{"formula": "oxygen vacancy with incorporated sulfur near the interface between amorphous HfO₂ and the amorphous In₂O₃ beneath it", "case": "0.0 Å into the amorphous HfO2 from interface 1", "xc": "DFT-HSE06", "remark": "one site in one model; one charge is only metastable; the glass itself may hold the carrier; this method missed its lab check", "Fermi level above the amorphous In₂O₃ VBM at which charge states +2 and +1 have equal formation energy [eV]": 2.23}